First-principles data

We ran r²SCAN on the (11-20) surface of Ga2AsSb (R3m) (6.3 Å film) (remark: doubtful: it includes the strain energy of another functional's geometry) and found that its E_surf is 0.61 J/m2.